Computed values

Crystal	Symmetry	Case	measured	Method	Remark	Result
silicon carbide	I-4m2	+1% biaxial strain in the (001) plane	unstrained SiC (4H, P63mc): band gap 3.26 eV (below 5 K)	PW91	-	computed largest spacing between adjacent energy levels near the Fermi level 1.310 eV; computed E_LUMO − E_HOMO 1.310 eV
YLuF6	P2/m	-	-	LAK	-	computed largest spacing between adjacent energy levels near the Fermi level 7.222 eV; computed E_LUMO − E_HOMO 7.222 eV
In3Ga4P5As2	Cm	-	-	PET-OMat-S (machine-learned potential)	-	bulk elastic modulus 62 GPa
awaruite (Ni3Fe)	-	(111) slab, film thickness 4.0 Å	-	MEAM (force field)	-	surface energy σ 1.92 J m-2
Pd2Si	P-62m	-	formation enthalpy -240.2 kJ/mol	DFT (PBE)	doubtful: it includes the strain energy of another functional's geometry	ΔH_f -0.63 eV atom⁻¹
ZrWCS	P-6m2	-	-	DFT (PBEsol)	-	DOS within ~0.4 eV of E_F 0.427 states/eV per atom
Al5P2As3	R3m	(11-20) surface, 8.0 Å film	-	vdW-DF2	doubtful: it includes the strain energy of another functional's geometry	surface energy σ 0.85 J m-2
Fe2PtPd	Pmmm	(110) slab, film thickness 8.7 Å	-	DFT (PBEsol)	-	vacuum work function 5.02 eV
YSc3Pt4Bi4	P-43m	-	-	r2SCAN meta-GGA	-	V/N 23.4 A^3/atom
TaNb3S8	Cmmm	-	-	WC	doubtful: it includes the strain energy of another functional's geometry	ΔH_f -1.01 eV atom⁻¹
IrSbS	Pmn21	(100) slab, film thickness 5.8 Å	-	DFT-LDA	-	surface energy σ 1.70 J m-2
NaLiTaNbO6	R3	-	-	DFT (PBE)	-	elastic stiffness coefficient c33 206.6 GPa; elastic stiffness coefficient c44 45.50 GPa; maximum zone-centre vibrational frequency of the computational cell 887.1 1/cm; alloy formation enthalpy from the R3 parent compounds Li2TaNbO6 and Na2TaNbO6 16.58 meV per atom; Voigt-Reuss-Hill Poisson ratio ν_VRH 0.267; polycrystalline longitudinal sound velocity 5.590 km s⁻¹
InAl2As3	Imm2	(010) slab, film thickness 12.4 Å	-	RPBE+D3	-	ionization potential 4.93 eV
SnGe	F-43m	(110) surface, 4.4 Å film, hydrogen-capped	-	r2SCAN meta-GGA	-	computed lowest direct bandgap 1.967 eV
HfTaPtSe6	Cm	-	-	DFT-LDA	doubtful: it includes the strain energy of another functional's geometry	ΔH_f -0.76 eV atom⁻¹
Sn5Sb	Cm	(010) slab, film thickness 6.0 Å	-	DFT (PBE)	-	⟨d_NN⟩ 3.092 Å; vertical distance between the film's topmost and bottommost nuclei 3.935 Å; shortest nearest-neighbor distance 3.058 Å
LuScOs4	P63mc	-	-	r2SCAN meta-GGA	-	V/N 16.9 A^3/atom
MgZn3O4	Cm	tin-for-zinc substitution (site 3 of 3), 1 out of 18	-	DFT (PBEsol)	-	lattice parameter along the a axis 11.88 Å; b 3.268 Å; cell parameter along the c axis 5.629 Å; average distance from the dopant site to its 4 nearest neighbors 2.180 Å; relative change in mean atomic volume 2.076 %
LiPd2Sn	Fm-3m	(110) surface, 4.4 Å film	-	DFT (PBEsol)	doubtful	vacuum work function 4.14 eV
delafossite AgAlO2	R-3m	(11-20) surface, 4.4 Å film	-	HSE06@PBE	-	ionization potential 6.39 eV
YSc2N3	I4/mmm	-	-	DFT (PBEsol)	doubtful	Hill-averaged shear modulus G_H 144.2 GPa; VRH Young's modulus 345.6 GPa; elastic stiffness coefficient c11 383.6 GPa; elastic stiffness coefficient c12 92.36 GPa; elastic stiffness coefficient c13 94.63 GPa; elastic stiffness coefficient c33 388.2 GPa
mercury telluride	F-43m	(110) slab, film thickness 9.4 Å	-	PET-OMat-S (machine-learned potential)	-	surface energy σ 0.09 J m-2
AuCu2	P-3m1	(11-20) surface, 7.0 Å film	-	DFT (PBE)	-	computed electronic band gap 0.00 eV
SnPS3	Pc	neutral antisite sulfur on the phosphorus sublattice (site 2 of 2), 40-atom supercell	-	DFT (PBE)	-	net magnetic moment of the simulation cell (spin only) 1 Bohr magnetons; largest on-site spin moment 0.350 Bohr magnetons